First-principles data

compound & symmetry & case & functional & remark & result \\
\hline
hafnium zirconium titanium oxide HfZr2TiO8 & C222 & -3% (001) biaxial strain, out-of-plane dimension fixed & LDA & - & average electron effective mass 0.67 m_0 \\
NbS2Cl2 & C2/m & uniaxial strain ε = -3.6% along [001] & r²SCAN & doubtful & average electron effective mass 0.86 m_0 \\
tungsten molybdenum oxide WMoO6 & P4/mmm & under 9 GPa & PBE & - & ΔV/V -3.684 % \\
Si2CGe & I-42d & +2% isotropic strain within the (001) plane & LDA & without LO-TO splitting & highest-frequency Γ mode without LO–TO splitting 697 1/cm \\